Simulation summary

Within PET-OMat-S (machine-learned potential), Mg2Hg4Te5Se (Cm) is found to have a formation energy of -0.42 eV per atom.

WMoRu4Rh2 (Amm2) was studied in LDA (remark: doubtful: it includes the strain energy of another functional's geometry), where its formation energy equals -0.17 eV per atom.